Calculated properties

We ran r2SCAN+rVV10 on the band of the Si-O stretch of OH bonded to Si (mixed with the motion of the slab's own bonds; 4 modes per cell) at the reacting site before the step O-H* + SiMe3(NMe2) → O-SiMe2(NMe2)* + CH4 on amorphous SiO2 with 4.1 OH per nm² (1.5 nm² cell) (remark: not checked against measurements; one small patch, and a learned potential made the glass) and found that its infrared band strength per cell for out-of-plane polarisation is 270 km/mol.
When the band of the wag of SiH2 bonded to two Si (one mode per cell) at the reacting site before the step Si2H5* → SiH* + SiH4(g) (at two bonded surface atoms (Si-Si2H5 and Si-H)) on otherwise hydrogen-terminated Si(110) surface (1.3 nm² cell) is calculated with PBEsol (remark: not checked against measurements), the infrared band strength per cell for out-of-plane polarisation is 59 km/mol.